Computed values

formula; case; theory; average In–O(ligand) bond length [Å]; average In–OH₂ bond length [Å]; number of solute–outer water hydrogen bonds with the solute as donor; total number of HBs accepted from the outer solvating waters
[In(H3SiO4)2(H2O)5]+ in water; "pentagonal bipyramidal, singlet, ligand bound by 2 O, protonated at O ×6; ligand, in any protonation state: silicate"; B3LYP-D4/C-PCM with 12 explicit outer waters; 2.078; 2.357; 12; 5